Computed values

Compound	Case	Theory	Remark	Energy to press the molecule through the layer, relative to the gas [eV]
H2 on F-precovered Rh(111) (11.9 F/nm²)	in-plane cell area 1.01 nm²	r²SCAN+rVV10//rev-vdW-DF2	the slab's lower magnetic state isn't used; a rough estimate, and no saddle	0.13